hybrid DFT (HSE06) gives a mercury substitutional on aluminum (HgAl) in wurtzite AlN (charge +1, spin 1, about Cs symmetry, nucleus: Al with 4 N at 1.87 to 1.90 Å, 3.84 Å from the atom with the most spin, mean of 2 alike) a ²⁷Al quadrupolar coupling constant of -3.03 MHz, an EFG asymmetry parameter η of 0.30, an atomic spin population (Voronoi partitioning) of 0.004 electrons and an integrated d spin density inside the atomic PAW sphere of 0.003 electrons.
hybrid DFT (HSE06) gives a defect pair of an yttrium substitutional on aluminum and a vacant oxygen site (YAl–VO) in sapphire (Al₂O₃) (charge -1, spin 1/2, about C1 symmetry, nucleus: Al with 5 O at 1.88 to 2.07 Å, 2.87 Å from the atom with the most spin) a ²⁷Al quadrupolar coupling constant of -11.4 MHz, an EFG asymmetry parameter η of 0.27, an atomic spin population (Voronoi partitioning) of 0.158 electrons, a PAW-sphere s spin population of the atom of 0.044 electrons, a site-projected net spin of p character (PAW sphere) of 0.032 electrons and an integrated d spin density inside the atomic PAW sphere of 0.006 electrons.